compound; case; theory; remark; result
SiH3(NiPr2) adsorbed on bare Rh(111); coverage 1.01 per nm², intact; r²SCAN+rVV10; at best metastable, as a reacted form is lower in r2SCAN+rVV10; "length of the shortest adsorbate-to-surface H-Rh bond 2.24 Å; largest C-H bond length change upon adsorption 0.019 Å; largest Si-H bond length change upon adsorption -0.011 Å"
H2 adsorbed on the Al/Rh-terminated RhAl(110) surface; -; rev-vdW-DF2; -; "d(H_ads–Rh_surf), shortest 1.70 Å; H–H bond distance in the adsorbate 0.94 Å"